Calculated properties

Y2Ni2Sn3 (Cmcm) by DFT (r2SCAN) -> nearest neighbours (Ni–Sn) 2.60 Å, nearest neighbours (Y–Ni) 2.84 Å, nearest neighbours (Y–Sn) 3.10 Å
Cs2NpIr3O12 (R-3m) by DFT (r2SCAN) -> nearest neighbours (Ir–O) 1.91 Å, nearest neighbours (Np–O) 2.06 Å, nearest neighbours (Cs–O) 3.17 Å
Ba2GaAl3 (Pmm2) by DFT (r2SCAN) -> nearest neighbours (Ga–Al) 2.58 Å, nearest neighbours (Al–Al) 2.64 Å, nearest neighbours (Ba–Al) 3.64 Å, nearest neighbours (Ba–Ga) 3.66 Å
Ti5TaNb6 (Cmmm) by DFT (r2SCAN) -> nearest neighbours (Ta–Nb) 2.83 Å, nearest neighbours (Ti–Nb) 2.83 Å
Sr2Ga3Ge4 (Cmce) by DFT (r2SCAN) -> nearest neighbours (Ga–Ge) 2.54 Å, nearest neighbours (Sr–Ge) 3.19 Å
PbYbBr4 (P2/m) by r2SCAN+rVV10 -> nearest neighbours (Yb–Br) 2.88 Å, nearest neighbours (Pb–Br) 3.03 Å
TiCuSn2 (P4/nmm) by DFT (r2SCAN) -> nearest neighbours (Cu–Sn) 2.60 Å, nearest neighbours (Sn–Sn) 2.88 Å, nearest neighbours (Ti–Sn) 2.95 Å
Ra2ScOsO6 (Fm-3m) by DFT (r2SCAN) -> nearest neighbours (Os–O) 1.99 Å, nearest neighbours (Sc–O) 2.14 Å, nearest neighbours (Ra–O) 2.92 Å
TaRh2 (C2/m) by DFT (r2SCAN) -> nearest neighbours (Ta–Rh) 2.67 Å
Sc6Ge2PTe3 (C2/m) by DFT (r2SCAN) -> nearest neighbours (Sc–P) 2.69 Å, nearest neighbours (Sc–Ge) 2.71 Å, nearest neighbours (Sc–Te) 2.98 Å
YZrAs2 (P4/mmm) by DFT (r2SCAN) -> nearest neighbours (Y–As) 2.81 Å, nearest neighbours (Zr–As) 2.81 Å
Li2PbNiO4 (Imma) by r2SCAN+U -> nearest neighbours (Ni–O) 2.12 Å, nearest neighbours (Pb–O) 2.12 Å, nearest neighbours (Li–O) 2.14 Å
Pt8Al (I4/mmm) by DFT (r2SCAN) -> nearest neighbours (Pt–Pt) 2.70 Å, nearest neighbours (Pt–Al) 2.73 Å
CsBe2ScF8 (R-3) by DFT (r2SCAN) -> nearest neighbours (Be–F) 1.48 Å, nearest neighbours (Sc–F) 2.02 Å, nearest neighbours (Cs–F) 3.07 Å
Ca6PtAu (Amm2) by DFT (r2SCAN) -> nearest neighbours (Ca–Pt) 2.93 Å, nearest neighbours (Ca–Au) 3.04 Å
CsNaLiSb (P21/m) by r2SCAN+rVV10 -> nearest neighbours (Li–Sb) 2.80 Å, nearest neighbours (Na–Li) 3.09 Å, nearest neighbours (Cs–Li) 3.58 Å